DFT results

| compound | functional | remark | result |
|---|---|---|---|
| amorphous Ta37La36Hf27 oxide | r2SCAN+rVV10 | a learned potential made the glass | constant-volume specific heat (harmonic approximation, 100 K) 0.135 J/(g K); constant-volume specific heat (harmonic approximation, 150 K) 0.194 J/(g K); constant-volume specific heat (harmonic approximation, 200 K) 0.238 J/(g K); constant-volume specific heat (harmonic approximation, 250 K) 0.270 J/(g K); constant-volume specific heat (harmonic approximation, 300 K) 0.294 J/(g K); constant-volume specific heat (harmonic approximation, 400 K) 0.325 J/(g K) |
| amorphous Fe52Co34B14 | r²SCAN | a learned potential made the glass | constant-volume specific heat (harmonic approximation, 100 K) 0.235 J/(g K); constant-volume specific heat (harmonic approximation, 150 K) 0.329 J/(g K); constant-volume specific heat (harmonic approximation, 200 K) 0.382 J/(g K); constant-volume specific heat (harmonic approximation, 250 K) 0.414 J/(g K); constant-volume specific heat (harmonic approximation, 300 K) 0.435 J/(g K); constant-volume specific heat (harmonic approximation, 400 K) 0.458 J/(g K) |
| amorphous Co55B30P9Sc6 | r²SCAN | a learned potential made the glass | constant-volume specific heat (harmonic approximation, 100 K) 0.214 J/(g K); constant-volume specific heat (harmonic approximation, 150 K) 0.325 J/(g K); constant-volume specific heat (harmonic approximation, 200 K) 0.401 J/(g K); constant-volume specific heat (harmonic approximation, 250 K) 0.452 J/(g K); constant-volume specific heat (harmonic approximation, 300 K) 0.488 J/(g K); constant-volume specific heat (harmonic approximation, 400 K) 0.532 J/(g K) |
| amorphous Si80N20 at 2.373 g/cm³ | r2SCAN+rVV10 | a learned potential made the glass | constant-volume specific heat (harmonic approximation, 500 K) 0.869 J/(g K); constant-volume specific heat (harmonic approximation, 600 K) 0.901 J/(g K) |